| Formula | System | Method | Remark | Substrate workfunction (WF) before SAM deposition [eV] |
|---|---|---|---|---|
| adsorbate-free Cu(100) surface | ordered monolayer of the carboxylic acid C7H6O2 (R-COOH → RCOO* + ½ H2, R = phenyl), grafting density 4.51 molecules/nm², 2 per simulation cell | optB88-vdW on rev-vdW-DF2 geometries | not checked against measurements; noisy by about 0.05 eV | 4.83 |
| bare (100) surface of TiN | ordered monolayer of the amine C6H7N (R-NH2 → RNH2*, R = phenyl), grafting density 4.48 molecules/nm², 2 per simulation cell | optB88-vdW on rev-vdW-DF2 geometries | not checked against measurements; noisy by about 0.05 eV | 3.19 |
| adsorbate-free Ru(0001) surface | ordered monolayer of the thiol C6H6S (R-SH → RS* + ½ H2, R = phenyl), grafting density 3.17 molecules/nm², 1 per simulation cell | optB88-vdW on rev-vdW-DF2 geometries | not checked against measurements; noisy by about 0.05 eV | 5.32 |
| adsorbate-free Mo(110) surface | ordered monolayer of the carboxylic acid C12H24O2 (R-COOH → RCOO* + ½ H2, R = undecyl), grafting density 3.58 molecules/nm², 1 per simulation cell | r²SCAN+rVV10 on rev-vdW-DF2 geometries | not checked against measurements | 4.76 |
| adsorbate-free Au(111) surface | ordered monolayer of the thiol C11H24S (R-SH → RS* + ½ H2, R = undecyl), grafting density 3.92 molecules/nm², 2 per simulation cell | BEEF-vdW on rev-vdW-DF2 geometries | not checked against measurements; without the herringbone reconstruction | 5.39 |